First-principles data

r²SCAN gives a (100)-oriented Ti2RuCoSi2 surface (Pmn21) (7.6 Å thick) a ⟨d_NN⟩ of 2.341 angstrom, a film thickness (nucleus to nucleus) of 6.191 angstrom and a closest atom–atom distance of 2.168 angstrom.

r²SCAN gives a Hg_Ag center (14-fold site) in Mg4Au2Ag3 (P-3m1) (1 out of 12) a ΔE_sub of -0.02 eV.